Computed values

According to mTASK, magnesium vanadium oxide (MgVO₃) in Cmcm ((100)-plane biaxial strain: +0.8%) has a magnetic moment of 0.2 μB per atom.
According to DFT (r2SCAN), gallium aluminum phosphide (Ga₃AlP₄) in R3m has a computed E_gap of 1.9 eV.